Task: estimate the PBEsol+DMFT result for Nb2V2Si4As3P (I4mm).
Answer: largest paramagnetic-state d-shell local moment at long times 0.127 μ_B, maximum instantaneous local moment of a d shell 1.796 μ_B and m*/m_band 1.112

Q: What does PBEsol+DMFT give for Cr₃Co (Pm3̄n) (-1.6% strain applied along the [001] axis)?
A: The largest paramagnetic-state d-shell local moment at long times is 0.352 μ_B, the maximum instantaneous local moment of a d shell is 1.989 μ_B and the m*/m_band is 1.462.